gas-phase abstraction reaction of BCl3 with CH3 to give BCl2 and CH3Cl; PW6B95-D3(BJ)//ωB97X-D3(BJ) (remark: the same calculation in ωB97M-V missed its lab check on activation energies; the saddle lies below the separated products); activation enthalpy at 298 K relative to the separated reactants on the doublet surface: 130.8 kJ/mol
gas-phase reaction HfCp2Cl2 + cyclo[NHSiH2NHSiH2] → Hf(NHSiH2NHSiH2Cl)Cp2Cl, second reactant: a molecular model of a silazane ring of two Si; surface modeled: silicon nitride; ωB97M-V//ωB97X-D3(BJ) (remark: not checked against measurements; a structure keeps a stray imaginary mode); ΔH‡(298 K) relative to separated reactants on the singlet surface: 10.2 kJ/mol
the gas-phase protolysis InF3 + HCOOH → In(HCOO)F2 + HF; CCSD(T)//ωB97X-D3(BJ) (remark: the same calculation in ωB97M-V missed its lab check on activation energies; the saddle lies below the separated products; its basis overbinds saddles with such heavy atoms, so the barrier is probably too low); ΔH‡(298 K) relative to separated reactants on the singlet surface: -101.4 kJ/mol
gas-phase ligand-exchange reaction RuF5 + SiH2Cl2 → RuClF4 + SiH2ClF; PBE0-D3(BJ)//ωB97X-D3(BJ) (remark: not checked against measurements); 298 K activation enthalpy along the spin-quartet route from the free reactants: -53.0 kJ/mol